Simulation summary

compound  space group  case  functional  result
β-Sn  I41/amd, no. 141  +0.8% biaxial strain in the (001) plane  WC  ρ0λ within the basal plane 7.996 10⁻¹⁶ Ω m²; product of resistivity and electron mean free path along the c direction 9.286 10⁻¹⁶ Ω m²; direction-averaged in-plane stress σip (positive for tension) 0.701 GPa
Ta2RuCu  P4mm  -  r2SCAN  ρ0λ within the basal plane 14.04 10⁻¹⁶ Ω m²; product of resistivity and electron mean free path along the c direction 23.56 10⁻¹⁶ Ω m²
SrAlSi  P-6m2  -  PBEsol  ρ0λ within the basal plane 16.29 10⁻¹⁶ Ω m²; product of resistivity and electron mean free path along the c direction 24.84 10⁻¹⁶ Ω m²
rocksalt ZrC  Fm-3m, no. 225  +3% biaxial strain in the (001) plane, other dimensions held  PBEsol  ρ0λ within the basal plane 29.68 10⁻¹⁶ Ω m²; product of resistivity and electron mean free path along the c direction 33.38 10⁻¹⁶ Ω m²; E_strain 38.95 meV atom⁻¹; direction-averaged in-plane stress σip (positive for tension) 15.11 GPa
ZrWN  P3m1, no. 156  on the lattice of TiWN  r2SCAN  ρ0λ within the basal plane 12.65 10⁻¹⁶ Ω m²; product of resistivity and electron mean free path along the c direction 9.210 10⁻¹⁶ Ω m²
HfNbC  R3m, no. 160  -  r2SCAN  ρ0λ within the basal plane 12.48 10⁻¹⁶ Ω m²; product of resistivity and electron mean free path along the c direction 8.376 10⁻¹⁶ Ω m²
Al  Fm-3m, no. 225  +0.75% biaxial strain in the (001) plane  PBE  ρ0λ within the basal plane 4.915 10⁻¹⁶ Ω m²; product of resistivity and electron mean free path along the c direction 5.071 10⁻¹⁶ Ω m²
NbRuAl2  I-4m2  -  r2SCAN  ρ0λ within the basal plane 26.36 10⁻¹⁶ Ω m²; product of resistivity and electron mean free path along the c direction 7.387 10⁻¹⁶ Ω m²
epsilon-TiH2  I4/mmm  -  r2SCAN  ρ0λ within the basal plane 16.55 10⁻¹⁶ Ω m²; product of resistivity and electron mean free path along the c direction 14.64 10⁻¹⁶ Ω m²
TaTiC  P3m1, no. 156  -  PBEsol  ρ0λ within the basal plane 7.972 10⁻¹⁶ Ω m²; product of resistivity and electron mean free path along the c direction 8.022 10⁻¹⁶ Ω m²
InAuPtSn  P3m1  -  PBEsol  ρ0λ within the basal plane 8.208 10⁻¹⁶ Ω m²; product of resistivity and electron mean free path along the c direction 18.55 10⁻¹⁶ Ω m²
V  Im-3m  +1% biaxial strain in the (001) plane, other dimensions held  r2SCAN  ρ0λ within the basal plane 3.629 10⁻¹⁶ Ω m²; product of resistivity and electron mean free path along the c direction 3.578 10⁻¹⁶ Ω m²; E_strain 3.361 meV atom⁻¹; direction-averaged in-plane stress σip (positive for tension) 4.128 GPa